DFT results

DFT (r2SCAN) predicts that an isolated 0.65 nm thick (11-20) slab of MoP in P-6m2 (4 atomic planes, ordered array of 5.6 H adatoms per nm² on the upper surface) (remark: magnetic here, unlike the bulk, perhaps spuriously) has an adsorption height of H relative to the highest film atom of 0.72 angstrom and a minimum distance between adsorbed H and its nearest Mo neighbor of 1.96 angstrom.